r2SCAN on r2SCAN+rVV10 geometries predicts that a surface Hf atom (bonded to 4 F and 4 O; 2.2 Å below the adsorbate-free surface's top heavy atom) beside intact adsorbed acetic acid on monoclinic HfO2 (-111) surface after fluorination (18.3 × 10¹⁴ F atoms/cm²) (surface coverage 0.76 nm⁻²) (remark: the surface is metastable, as it has a lower form; a bond of the surface opens) has a Hf Bader charge (ground state) of 2.73 e and a final-state partial charge on Hf from Bader analysis, including the charge of the core hole of 2.92 e.